Computed values

DD-PBE0 on HSE06 geometries run on monoclinic HfO2 (space group P2_1/c), tungsten substituting for hafnium neighboring barium substituting for hafnium (WHf–BaHf), charge -2, spin 1, about C1 symmetry, nucleus: W with 7 O at 1.94 to 2.27 Å, part of the defect and with the most spin (remark: transition-metal guests' couplings missed their lab check; much of the isotropic part may be the PAW potential's error; the PAW potential made test molecules' isotropic parts too large; the orbital term is left out, and may be large; the isotropic part lacks core polarization) finished: ¹⁸³W isotropic hyperfine coupling constant = -192 MHz